First-principles data

Ru$_2$WO$_7$ [P2$_1$/c, #14] was studied in r2SCAN+rVV10, where its maximum magnetic moment on an individual atom equals 0.87 μB, its spontaneous magnetization equals 0.00 T, its magnitude of the spin polarization at the Fermi level equals 0.00 % and its FM stabilisation energy against the most favourable competing order equals -46 meV per magnetic atom.
Li$_3$MnAl$_3$O$_7$ [R3m, #160] was studied in HSE, where its maximum magnetic moment on an individual atom equals 3.72 μB, its spontaneous magnetization equals 0.00 T and its FM stabilisation energy against the most favourable competing order equals -439 meV per magnetic atom.
VPd$_5$Se [P4/mmm, #123] was studied in r²SCAN, where its maximum magnetic moment on an individual atom equals 1.85 μB, its spontaneous magnetization equals 0.00 T, its magnitude of the spin polarization at the Fermi level equals 0.00 % and its FM stabilisation energy against the most favourable competing order equals -30 meV per magnetic atom.
Within r2SCAN+rVV10, RhOSe [Iba2, #45] is found to have a maximum magnetic moment on an individual atom of 0.25 μB, a spontaneous magnetization of 0.00 T, a magnitude of the spin polarization at the Fermi level of 0.00 % and a FM stabilisation energy against the most favourable competing order of -13 meV per magnetic atom.
Ga$_2$RuO$_6$ [Pna2$_1$, #33] was studied in r²SCAN, where its maximum magnetic moment on an individual atom equals 0.84 μB, its spontaneous magnetization equals 0.00 T and its FM stabilisation energy against the most favourable competing order equals -7 meV per magnetic atom.
Nb$_{10}$V$_7$Ge$_3$ [C2/m, #12] was studied in r²SCAN, where its maximum magnetic moment on an individual atom equals 0.65 μB, its spontaneous magnetization equals 0.00 T, its magnitude of the spin polarization at the Fermi level equals 0.00 % and its FM stabilisation energy against the most favourable competing order equals -4.5 meV per magnetic atom.
NaV$_4$O$_8$ [C2/m, #12] was studied in r2SCAN+U (remark: the magnetic order is undecided), where its maximum magnetic moment on an individual atom equals 1.17 μB, its spontaneous magnetization equals 0.42 T, its magnitude of the spin polarization at the Fermi level equals 100 % and its FM stabilisation energy against the most favourable competing order equals 2 meV per magnetic atom.
Within r²SCAN, Na$_2$Mn$_2$GeTe$_5$ [Pnma, #62] is found to have a maximum magnetic moment on an individual atom of 4.29 μB, a spontaneous magnetization of 0.00 T and a FM stabilisation energy against the most favourable competing order of -109.1 meV per magnetic atom.